First-principles data

crystal	space group	system	theory	remark	result
RbHf7N8 (rubidium hafnium nitride)	R-3m, No. 166	-	DFT-r2SCAN	-	fraction of the Wulff shape covered by the predominant {hkl} family 79 %; elongation of the crystal's equilibrium form 1; ECS sphericity 0.50
RbSc4Zr3N8 (rubidium scandium zirconium nitride)	R-3m, No. 166	face: (1 0 13)	DFT-r2SCAN	-	fraction of the Wulff shape covered by the predominant {hkl} family 61 %; elongation of the crystal's equilibrium form 1
ordered W0.5Mo0.5O3	P-6, No. 174	-	r2SCAN+U	-	fraction of the Wulff shape covered by the predominant {hkl} family 78 %; Wulff shape flatness 1
As2MgO5	P-1, No. 2	-	DFT-r2SCAN	with most of the surface rearranged	fraction of the Wulff shape covered by the predominant {hkl} family 38 %; elongation of the crystal's equilibrium form 1.2; ECS sphericity 0.84; formation energy at a particle size of 5 nm -1.726 eV/atom
Sc4SnSe3 (scandium tin selenide)	I4/mmm, No. 139	-	r2SCAN+rVV10	98% if the elements aren't told apart	fraction of the Wulff shape covered by the predominant {hkl} family 67 %
Ta3Nb4N8 (tantalum niobium nitride)	P-6m2, No. 187	-	DFT-r2SCAN	-	fraction of the Wulff shape covered by the predominant {hkl} family 54 %; Wulff shape flatness 2.36; elongation of the crystal's equilibrium form 1
RbCu2Ga3O6 (rubidium copper gallium oxide)	R-3m, No. 166	-	DFT-r2SCAN	with most of the surface rearranged	fraction of the Wulff shape covered by the predominant {hkl} family 71 %; Wulff shape flatness 1; elongation of the crystal's equilibrium form 1.07; ECS sphericity 0.85
KTl3Zn2B4O10	P1	-	DFT-r2SCAN	-	fraction of the Wulff shape covered by the predominant {hkl} family 56 %
Al2V4O13 (aluminum vanadium oxide)	C2/m, No. 12	-	DFT-r2SCAN	-	fraction of the Wulff shape covered by the predominant {hkl} family 76 %; area-averaged γ of the equilibrium crystal shape (ECS) 0.31 J/m2; formation energy at a particle size of 5 nm -2.648 eV/atom
AgAl2O4	P21/m	face: (1 1 -2)	DFT-PBEsol	-	fraction of the Wulff shape covered by the predominant {hkl} family 74 %; elongation of the crystal's equilibrium form 1.01
AlF3 (aluminum fluoride)	P-1, No. 2	-	DFT-r2SCAN	with most of the surface rearranged	fraction of the Wulff shape covered by the predominant {hkl} family 57 %
Ca2Th2AsSe3	I4/mmm	face: (0 0 1)	r2SCAN+rVV10	100% if the elements aren't told apart	fraction of the Wulff shape covered by the predominant {hkl} family 65 %